First-principles data

| compound | symmetry | theory | magnetic moment [μB per atom] |
|---|---|---|---|
| Pb3Se2Br2 | C2/m | HSEsol | 0.00 |
| BiCuOS | P4/nmm | r2SCAN | 0.00 |